* Ba4TiRu3O12 (R-3m), (01-12) surface, ending in BaO2 over O and, on the other side, ending in BaO over BaO: r²SCAN mean surface energy 0.92 J/m², mean tensile surface stress averaged over directions 0.9 N/m
* W2NiP3 (C2/m), (001) surface, ending in half a plane of P over P and W and, on the other side, ending in half a plane of P over W: r²SCAN mean surface energy 1.76 J/m², mean tensile surface stress averaged over directions 0.4 N/m